Computed values

bare, unpassivated (110) InP, N atom (in C6H18HfN3; bonded to 2 C and Hf; one of 2 alike) of the adsorbed product of the step Hf(NMe2)4 → Hf(NMe2)3* + NMe2*, θ = 0.68 nm⁻² | HSE06 ΔSCF on r²SCAN+rVV10 geometries (remark: its lab check passed, but had no case like this; the product may have lower forms) | EB(N 1s) (adsorbate-free surface E_vac = 0, calibrated to one experimental line) 403.22 eV
bare W(110), reaction AlEt3 → AlEt2* + Et* (AlEt3 = triethylaluminium) at a full inhibitor layer of aniline (bound by aniline → C6H6N* + ½ H2; 2.0 per nm²), less one molecule per cell,, 1.48 nm² cell | optB88-vdW//r²SCAN+rVV10 (remark: not checked against measurements) | energy of the adsorbed products relative to the separated reactants -2.61 eV